DFT results

Formula, Case, Theory, Remark, Result
the reaction N2H4* + F* → NH2NH* + HF* on Ir(111) precovered with 11.6 F per nm², 1.03 nm² cell, harmonic transition-state theory on rev-vdW-DF2, "this method missed its lab check on clean surfaces' barriers; a lower minimum lies just before the saddle; may be too fast, as any rise to the separated fragments isn't counted", "log10 of the forward rate constant in s⁻¹ (200 °C, per site at unit coverages) 7.1; log10 of the forward rate constant in s⁻¹ (300 °C, per site at unit coverages) 8.2; log10 of the forward rate constant in s⁻¹ (400 °C, per site at unit coverages) 9.0"
formation of atomic silicon and hexafluoroacetylacetonate from SiOC(CF₃)(CHC(CF₃)(O)) on Cu(111) (all species adsorbed), hfac: hexafluoroacetylacetonate, harmonic transition-state theory on RPBE//rev-vdW-DF2, "only an estimate, as no saddle converged", "log10 of the forward rate constant in s⁻¹ (200 °C) 13.0; log10 of the forward rate constant in s⁻¹ (300 °C) 13.1; log10 of the forward rate constant in s⁻¹ (400 °C) 13.1; log10 of the backward rate constant in s⁻¹ (300 °C, per site at unit coverages) 12.0"
elementary step CCCC* → CCC* + C* on NiAl(110) with mixed Al/Ni termination, -, harmonic transition-state theory on optB88-vdW//rev-vdW-DF2, the same calculation in rev-vdW-DF2 missed its lab check on barriers, "log10 of the forward rate constant in s⁻¹ (200 °C) -3.9; log10 of the forward rate constant in s⁻¹ (300 °C) -1.1; log10 of the forward rate constant in s⁻¹ (400 °C) 0.9; log10 of the backward rate constant in s⁻¹ (300 °C, per site at unit coverages) -0.5"
CH₃C(O)₂CHC(C)O* → CH₃C(CH)(O)O* + CCO* on Ru(101̄1), -, harmonic transition-state theory on RPBE//rev-vdW-DF2, -, "log10 of the forward rate constant in s⁻¹ (200 °C) 4.4; log10 of the forward rate constant in s⁻¹ (300 °C) 6.1; log10 of the forward rate constant in s⁻¹ (400 °C) 7.4; log10 of the backward rate constant in s⁻¹ (300 °C, per site at unit coverages) 0.1"
the reaction CpH* → (Cp)* + H* on W(110), -, harmonic transition-state theory on rev-vdW-DF2, this method missed its lab check on barriers, "log10 of the forward rate constant in s⁻¹ (200 °C) 11.5; log10 of the forward rate constant in s⁻¹ (300 °C) 11.8; log10 of the forward rate constant in s⁻¹ (400 °C) 12.0; log10 of the backward rate constant in s⁻¹ (300 °C, per site at unit coverages) 5.3; log10 of the reaction probability per collision from the gas (300 °C) 0.0"
Al(CH₃)₂* + ScBr₃* → Al(CH₃)₂Br* + ScBr₂* on Al₃Sc(111) (Al/Sc termination), -, harmonic transition-state theory on r2SCAN+rVV10//rev-vdW-DF2, "the same calculation in rev-vdW-DF2 missed its lab check on barriers; the saddle is only one stage's, and another may be higher; a lower path, on which other bonds change too, may exist; DFT didn't follow the whole path", "log10 of the forward rate constant in s⁻¹ (200 °C, per site at unit coverages) 0.0; log10 of the forward rate constant in s⁻¹ (300 °C, per site at unit coverages) 2.1; log10 of the forward rate constant in s⁻¹ (400 °C, per site at unit coverages) 3.6; log10 of the backward rate constant in s⁻¹ (300 °C, per site at unit coverages) 10.4"
the reaction cyclo[C(CH2CH3)(SiCl2)CHCHCHCH]* → (EtCp)* + SiCl2* on Si-terminated CoSi2(111), -, harmonic transition-state theory on RPBE//rev-vdW-DF2, -, "log10 of the forward rate constant in s⁻¹ (200 °C) 9.0; log10 of the forward rate constant in s⁻¹ (300 °C) 10.0; log10 of the forward rate constant in s⁻¹ (400 °C) 10.6; log10 of the backward rate constant in s⁻¹ (300 °C, per site at unit coverages) 2.9"
the reaction HCO* → CH* + O* on Ni/Si-terminated NiSi(111), -, harmonic transition-state theory on optB88-vdW//rev-vdW-DF2, the same calculation in rev-vdW-DF2 missed its lab check on barriers, "log10 of the forward rate constant in s⁻¹ (200 °C) 7.7; log10 of the forward rate constant in s⁻¹ (300 °C) 8.7; log10 of the forward rate constant in s⁻¹ (400 °C) 9.3; log10 of the backward rate constant in s⁻¹ (300 °C, per site at unit coverages) -0.6"
"H atom transfer from adsorbed CH₂NH to the Si-terminated Mo₃Si(110) surface, leaving CHNH*", -, harmonic transition-state theory on r2SCAN+rVV10//rev-vdW-DF2, the same calculation in rev-vdW-DF2 missed its lab check on barriers, "log10 of the forward rate constant in s⁻¹ (200 °C) 5.1; log10 of the forward rate constant in s⁻¹ (300 °C) 6.6; log10 of the forward rate constant in s⁻¹ (400 °C) 7.6; log10 of the backward rate constant in s⁻¹ (300 °C, per site at unit coverages) 9.4; log10 of the reaction probability per collision from the gas (300 °C) 0.0"
CH₂NCH₂(ads) → CH₂N(ads) + CH₂(ads) on NiSi₂(111) with Si termination, -, harmonic transition-state theory on optB88-vdW//rev-vdW-DF2, the same calculation in rev-vdW-DF2 missed its lab check on barriers, "log10 of the forward rate constant in s⁻¹ (200 °C) 0.9; log10 of the forward rate constant in s⁻¹ (300 °C) 3.3; log10 of the forward rate constant in s⁻¹ (400 °C) 5.0; log10 of the backward rate constant in s⁻¹ (300 °C, per site at unit coverages) 3.7"
Langmuir–Hinshelwood step NH* + O* → OH* + N* on Co/Si-terminated CoSi(100), -, harmonic transition-state theory on rev-vdW-DF2, this method missed its lab check on barriers, "log10 of the forward rate constant in s⁻¹ (200 °C, per site at unit coverages) 3.5; log10 of the forward rate constant in s⁻¹ (300 °C, per site at unit coverages) 5.2; log10 of the forward rate constant in s⁻¹ (400 °C, per site at unit coverages) 6.4; log10 of the backward rate constant in s⁻¹ (300 °C, per site at unit coverages) 8.9"
the reaction Al(N(CH3)2)3Br* → Al(N(CH3)2)3* + Br* on Al-terminated Al3Ti(110), -, harmonic transition-state theory on RPBE//rev-vdW-DF2, -, "log10 of the forward rate constant in s⁻¹ (200 °C) 8.5; log10 of the forward rate constant in s⁻¹ (300 °C) 9.4; log10 of the forward rate constant in s⁻¹ (400 °C) 10.0; log10 of the backward rate constant in s⁻¹ (300 °C, per site at unit coverages) 3.4"
"reaction CH₃N(CH)CH₃(a) → CH₃N(CH)CH₂(a) + H(a) on δ-Ni₂Si(100), Ni termination, b < a < c axis convention", -, harmonic transition-state theory on optB88-vdW//rev-vdW-DF2, the same calculation in rev-vdW-DF2 missed its lab check on barriers, "log10 of the forward rate constant in s⁻¹ (200 °C) 4.9; log10 of the forward rate constant in s⁻¹ (300 °C) 6.2; log10 of the forward rate constant in s⁻¹ (400 °C) 7.0; log10 of the backward rate constant in s⁻¹ (300 °C, per site at unit coverages) 8.0"
the reaction Si2H6* → SiH3SiH2* + H* on Si-terminated C49-TiSi2(021) (axes a < c < b), -, harmonic transition-state theory on rev-vdW-DF2, this method missed its lab check on barriers, "log10 of the forward rate constant in s⁻¹ (200 °C) 12.4; log10 of the forward rate constant in s⁻¹ (300 °C) 12.4; log10 of the forward rate constant in s⁻¹ (400 °C) 12.5; log10 of the backward rate constant in s⁻¹ (300 °C, per site at unit coverages) 3.3; log10 of the reaction probability per collision from the gas (300 °C) -0.6"
the reaction CF* → C* + F* on Rh(211), -, harmonic transition-state theory on rev-vdW-DF2, this method missed its lab check on barriers, "log10 of the forward rate constant in s⁻¹ (200 °C) 5.8; log10 of the forward rate constant in s⁻¹ (300 °C) 7.1; log10 of the forward rate constant in s⁻¹ (400 °C) 8.0; log10 of the backward rate constant in s⁻¹ (300 °C, per site at unit coverages) 1.2"
the reaction CH3CH(CH3)NC(CH3)N* → CH3CH(CH3)NCCH3* + N* on Al-terminated θ-CuAl2(001), -, harmonic transition-state theory on rev-vdW-DF2, this method missed its lab check on barriers, "log10 of the forward rate constant in s⁻¹ (200 °C) 2.7; log10 of the forward rate constant in s⁻¹ (300 °C) 4.4; log10 of the forward rate constant in s⁻¹ (400 °C) 5.5; log10 of the backward rate constant in s⁻¹ (300 °C, per site at unit coverages) 5.1"